Simulation summary

According to HSE06 on r2SCAN geometries, a Zn atom (bonded to 4 O at 1.92 to 2.12 Å) in a-InGaZnO4 at a low density of 4.75 g/cm³ (melt-quench model no. 4, without defects) (remark: such values missed their lab check; a learned potential made the glass) has a ⁶⁷Zn quadrupolar coupling constant C_Q of 33.5 MHz.